Computed values

Os in P6$_3$/mmc, #194, vacancy-assisted tin migration, on the Os sublattice, in a pair with one Os vacancy by PBEsol on r2SCAN geometries (remark: the same calculation in r2SCAN missed its lab check on differences between solutes) → Q with thermal equilibrium vacancies 6.06 eV, diffusion activation energy at constant vacancy concentration 2.58 eV
Si(100)-(2×1), with one H on each dimer atom, band of the C-C stretch of CH3 bonded to C (the 3rd highest in wavenumber of 3 such; 2 modes per cell) at the reacting site after the step Si-H* + Mo(NtBu)2(NMe2)2 → Si-Mo(NtBu)2(NMe2)* + HNMe2, 1.2 nm² cell by DFT (PBEsol) (remark: not checked against measurements; the product may have lower forms) → per-cell infrared absorption intensity for light polarized normal to the surface 0.4 km/mol
amorphous In-Ga-Zn oxide (In:Ga:Zn = 4:1:1), O atom (neighbours In at 2.10 Å (which has 6 O), In at 2.22 Å (6 O), In at 2.24 Å (6 O), In at 2.30 Å (5 O); 2.74 Å from the defect) at an O vacancy holding one H (charge -1; as H on metal; the missing O was bonded to 4 In; nearest metals In at 1.9 Å, In at 1.9 Å, In at 2.2 Å, In at 2.7 Å and In at 3.9 Å) by r2SCAN meta-GGA (remark: such values missed their lab check; a learned potential made the glass; it may ionize in a larger cell; metals trap two of the electrons, and in HSE06 such forms are almost never as stable as charge +1) → electric quadrupole coupling constant C_Q of the O-17 nucleus -2.95 MHz, EFG asymmetry parameter η 0.49
gas-phase ligand exchange between Sn(C$_2$H$_5$)$_2$(CH$_3$)$_2$ and Zn(C$_2$H$_5$)$_2$ to form Sn(C$_2$H$_5$)$_3$(CH$_3$) and Zn(C$_2$H$_5$)(CH$_3$) by ωB97M-V//ωB97X-D3(BJ) (remark: not checked against measurements) → ΔH‡(298 K) relative to separated reactants on the singlet surface 124.7 kJ/mol
alpha-quartz GeO2 in P3121, Al on Ge's site next to N on O's site, in its lowest form at each charge by HSE06 hybrid DFT (remark: the pair may not be bound; the supercell may bias an open shell's anisotropy; not checked against measurements) → defect level E(0/-1) − E$_v$, hydrostatic strain with ΔV/V₀ = -1.5% 2.984 eV, defect level E(0/-1) − E$_v$, hydrostatic strain with ΔV/V₀ = +1.5% 3.009 eV, thermodynamic transition level ε(0/-1) relative to the valence band maximum under -2% biaxial strain in the (001) plane 2.967 eV, thermodynamic transition level ε(0/-1) relative to the valence band maximum under +2% biaxial strain in the (001) plane 3.003 eV, (0/-1) charge transition level above the VBM at -1% strain under uniaxial stress along [100], most favorable defect orientation 3.009 eV, (0/-1) charge transition level above the VBM at +1% strain under uniaxial stress along [100], most favorable defect orientation 3.003 eV
hydroxylated anatase TiO2(001), with 4.7 terminal OH per nm², N atom (in C11H24N3Zr; bonded to 2 C and Zr; N-C 1.44 to 1.45 Å, N-Zr 2.02 Å) of reacted ZrCp(NMe2)3 (turned into C11H24N3Zr (with H from the slab, on O)), coverage 0.78 per nm² by HSE06 ΔSCF on r2SCAN+rVV10 geometries (remark: not checked against measurements; the real surface's full reconstruction is left out; other products may be lower) → ΔE$_B$(N 1s) referenced to the mean of 3 N atoms bonded to 2 C and Zr in gas-phase CpZr(NMe2)3 0.05 eV
Ga vacancy near the SiO$_2$/GaN(1-100) interface, 6.3 Å into the GaN from interface 1, site bonded to 4 N by HSE06 hybrid DFT (remark: one site in one model) → spin-only total magnetic moment of the supercell, charge state -1 2 μ_B, nearest N–N spacing across the vacancy for q = -1 3.40 Å, maximum Hirshfeld spin moment on a single atom (N), charge state -1 0.74 μ_B
hexagonal La$_2$O$_3$ in P-3m1, #164, tin-on-lanthanum substitution (SnLa), μ$_{tot}$(q = 0) = 1 μB, μ$_{tot}$(q = -1) = 0 μB by HISS + one-dimensional multiphonon theory with HSE06 coupling (remark: one charge is never the lowest (negative U); the host also self-traps holes; other routes probably dominate; such values missed their lab check badly, and real capture can be far faster) → hole-capture cross section of the -1 charge state at 300 K, direct multiphonon process 1.1e-21 cm²
reaction Cu(hfac)(cod)* → Cu(CF3C(O)CC(CF3)O)(cod)* + H* on Al-terminated θ-CuAl2(001) precovered with 13.7 H per nm², 1.83 nm² cell, cod: 1,5-cyclooctadiene, hfac: hexafluoroacetylacetonate by optB88-vdW//rev-vdW-DF2 (remark: the same calculation in rev-vdW-DF2 missed its lab check on clean surfaces' barriers; the surface itself rearranges; the layer rearranges into a higher form than its reference, and a lower one may exist; may include a further rebuilding of the surface) → saddle-point energy with respect to the gaseous reactant -0.51 eV
α-cristobalite SiO$_2$(101) slab terminated by 4.9 single Si–OH groups per nm² of surface, etch step (*NH)Si(CH3)3 + HF(g) → *NH2 + SiF(CH3)3(g) (HF breaking the last Si-N back bond), 1.63 nm² supercell by RPBE//r2SCAN+rVV10 (remark: not checked against measurements) → reaction energy from separated reactants to separated products -1.06 eV, energy change on forming the adsorbed products from the separated reactants -0.98 eV, desorption energy E$_{des}$ of the volatile product -0.08 eV
reaction Ru(hfac)2(CO)2* → Ru(CF3C(O)CC(CF3)O)(hfac)(CO)2* + H* on Ru(0001) precovered with 3.8 NH per nm², 1.59 nm² cell, hfac: hexafluoroacetylacetonate by harmonic transition-state theory on r2SCAN+rVV10//rev-vdW-DF2 (remark: the same calculation in rev-vdW-DF2 missed its lab check on clean surfaces' barriers; any barrier to entering the layer is left out; may be too fast, as any rise to the separated fragments isn't counted) → log10 of the reactive uptake coefficient at 300 °C, excluding site blocking by the layer 0.0
amorphous InGaZnO_x (In/Ga/Zn molar ratio 1/2/1), O atom (bonded to 2 In and 2 Zn; 3.09 Å from the defect) at interstitial H (charge -1; as a hydroxyl; nearest metals Zn at 2.5 Å, Zn at 2.5 Å, Ga at 2.6 Å, Ga at 2.6 Å and Ga at 2.9 Å) by r2SCAN meta-GGA (remark: not checked against measurements; a learned potential made the glass; metals trap two of the electrons, and in HSE06 such forms are almost never as stable as charge +1; includes a lasting rearrangement of the glass; without the cell's charged background, about 0.2 eV higher per unit of positive charge; with the core hole its sign may differ) → O 1s binding energy shift in the initial-state approximation, relative to the O mean in the pristine film -0.28 eV, O 1s binding energy shift without final-state effects, relative to the same atom in the absence of the defect -0.08 eV
m-HfO$_2$, vacancy–hydrogen complex (V$_{Hf}$–H$_{i}$), total magnetization (μB): 0 for q = -1, 1 for q = -2, metastable minimum for q = -2 by DD-r2SCAN (remark: one charge is never the lowest (negative U); one vibration describes it poorly; such values missed their lab check) → effective vibrational energy ħΩ of the charge -1 state along the -1/-2 configuration coordinate 89 meV, Huang–Rhys factor in charge state -2, starting from the geometry of charge state -1 130, effective vibrational energy ħΩ of the charge -2 state along the -1/-2 configuration coordinate 33 meV
monolayer AlInS$_2$Se in the α-In$_2$Se$_3$ structure (bottom to top: S-Al-Se-In-S), optimized from a polar initial structure, lower metal tetrahedrally and upper metal octahedrally coordinated by r2SCAN+rVV10 (remark: not checked against measurements; another form is lower than the polar one) → vertical centre-to-centre distance between the highest and lowest atoms 6.23 Å, middle anion height relative to the mean metal height, up positive 0.249 Å, 2D sheet polarization normal to the plane (positive toward the top) -16.72 pC/m, electrostatic potential jump across the slab, top minus bottom vacuum -1.889 V
pristine Rh(111) slab, band of the symmetric C-H stretch of CH3 bonded to O (one mode per cell) at the reacting site before the step OMe* → O* + CH3* (earlier: OMe is adsorbed alone), 1.0 nm² supercell by r2SCAN+rVV10 (remark: such values missed their lab check in r2SCAN+rVV10) → harmonic wavenumber 2998 1/cm, Morse-estimated fundamental ν$_{01}$ 2866 1/cm, ν̃_harm with H replaced by ²H 2143 1/cm
TaSi2 in P6222, Cl trapped at a vacancy of Ta, Cl next to 5 Si and 1 Ta, including the vacancy's formation, Cl taken from HCl with release of H2, removed Ta referred to the pure element by r2SCAN meta-GGA (remark: not checked against measurements) → dissolution energy neglecting zero-point vibrations 6.86 eV, zero-point-corrected energy of solution ΔE$_{sol}$ 6.86 eV